Calculated properties

Formula; Symmetry; Case; Method; Remark; Result
VW3CN3; P3m1; neutral N interstitial, 32-atom cell; PBEsol+DMFT; -; "largest long-lived d-shell local moment in the paramagnetic state 0.046 μ_B; largest equal-time local magnetic moment of any d shell 1.712 μ_B"
pyrite-type ruthenium oxide; -; N-for-O substitution (NO), 1 in 32; PBEsol+DMFT; doubtful: the run may have ended in a false, metastable or unconverged electronic or spin state; "largest long-lived d-shell local moment in the paramagnetic state 0.990 μ_B; largest equal-time local magnetic moment of any d shell 1.889 μ_B"
LaVOSe2; C2/m; (010) surface, 3.9 Å film; PBEsol+DMFT; -; "largest long-lived d-shell local moment in the paramagnetic state 2.061 μ_B; largest equal-time local magnetic moment of any d shell 2.427 μ_B"
Co2FeAl; Fm-3m; Mn-for-Co substitution (MnCo), 1 in 16; PBEsol+DMFT; -; "largest long-lived d-shell local moment in the paramagnetic state 2.555 μ_B; largest equal-time local magnetic moment of any d shell 2.860 μ_B"
K2PdS2; Cmc2_1; -; PBEsol+DMFT; -; "largest long-lived d-shell local moment in the paramagnetic state 0.000 μ_B; largest equal-time local magnetic moment of any d shell 0.789 μ_B"
Ni7Sn; P-6m2; -; PBEsol+DMFT; -; "largest long-lived d-shell local moment in the paramagnetic state 0.334 μ_B; largest equal-time local magnetic moment of any d shell 1.047 μ_B"
Mg2IrCuO6; R3; -; PBEsol+DMFT; -; "largest long-lived d-shell local moment in the paramagnetic state 0.180 μ_B; largest equal-time local magnetic moment of any d shell 0.884 μ_B"
VTe2; R3m; -; PBEsol+DMFT; -; "largest long-lived d-shell local moment in the paramagnetic state 0.781 μ_B; largest equal-time local magnetic moment of any d shell 2.013 μ_B; QP mass enhancement 1.781"
Na2ScCrSe4; P2/m; -; PBEsol+DMFT; -; "largest long-lived d-shell local moment in the paramagnetic state 3.267 μ_B; largest equal-time local magnetic moment of any d shell 3.458 μ_B"
WTiO4; P2_12_12; (010) surface, 9.9 Å film; PBEsol+DMFT; -; "largest long-lived d-shell local moment in the paramagnetic state 0.055 μ_B; largest equal-time local magnetic moment of any d shell 1.253 μ_B"
KLiRhF6; P312; (11-20) surface, 10.5 Å film; PBEsol+DMFT; -; "largest long-lived d-shell local moment in the paramagnetic state 0.896 μ_B; largest equal-time local magnetic moment of any d shell 1.343 μ_B"
RuMn3S6; R-3; neutral Mn vacancy (VMn) (site 2 of 2), 30-atom cell; PBEsol+DMFT; not the ground state; "largest long-lived d-shell local moment in the paramagnetic state 2.827 μ_B; largest equal-time local magnetic moment of any d shell 3.142 μ_B"
Ti2AlN MAX phase; -; Cr-for-Ti substitution (CrTi), 1 in 16; PBEsol+DMFT; -; "largest long-lived d-shell local moment in the paramagnetic state 1.339 μ_B; largest equal-time local magnetic moment of any d shell 2.436 μ_B"
L21 MnCo2Al; -; Ti-for-Mn substitution (TiMn), 1 in 8; PBEsol+DMFT; -; "largest long-lived d-shell local moment in the paramagnetic state 3.222 μ_B; largest equal-time local magnetic moment of any d shell 3.448 μ_B"
CoPdNi3; Imm2; -; PBEsol+DMFT; -; "largest long-lived d-shell local moment in the paramagnetic state 1.532 μ_B; largest equal-time local magnetic moment of any d shell 1.851 μ_B; QP mass enhancement 3.221"
Ni3Fe; R-3m; -; PBEsol+DMFT; -; "largest long-lived d-shell local moment in the paramagnetic state 1.869 μ_B; largest equal-time local magnetic moment of any d shell 2.409 μ_B"
Ti3VO8; Immm; neutral O self-interstitial (O_i), 36-atom cell; PBEsol+DMFT; -; "largest long-lived d-shell local moment in the paramagnetic state 0.931 μ_B; largest equal-time local magnetic moment of any d shell 1.609 μ_B"
NdRhSi3; I4mm; Ge-for-Si substitution (GeSi) (4-fold site), 16.7% Ge; PBEsol+DMFT; -; "largest long-lived d-shell local moment in the paramagnetic state 0.025 μ_B; largest equal-time local magnetic moment of any d shell 1.141 μ_B"
TiNi2Al; Fm-3m; -; PBEsol+DMFT; -; "largest long-lived d-shell local moment in the paramagnetic state 0.140 μ_B; largest equal-time local magnetic moment of any d shell 1.606 μ_B; QP mass enhancement 1.295"
MoWSi2Ge2; Cmmm; -; PBEsol+DMFT; -; "largest long-lived d-shell local moment in the paramagnetic state 0.000 μ_B; largest equal-time local magnetic moment of any d shell 1.687 μ_B; QP mass enhancement 1.033"
Hf2MnRh; Fm-3m; -; PBEsol+DMFT; -; "largest long-lived d-shell local moment in the paramagnetic state 0.118 μ_B; largest equal-time local magnetic moment of any d shell 1.788 μ_B; QP mass enhancement 1.189"
Ag2MnSnS4; I-42m; -; PBEsol+DMFT; -; "largest long-lived d-shell local moment in the paramagnetic state 4.766 μ_B; largest equal-time local magnetic moment of any d shell 4.792 μ_B"
HfFe4Pt; F-43m; neutral Hf vacancy, 24-atom cell; PBEsol+DMFT; -; "largest long-lived d-shell local moment in the paramagnetic state 1.860 μ_B; largest equal-time local magnetic moment of any d shell 2.396 μ_B"
TiCr2; Fd-3m; -; PBEsol+DMFT; -; "largest long-lived d-shell local moment in the paramagnetic state 0.143 μ_B; largest equal-time local magnetic moment of any d shell 1.987 μ_B"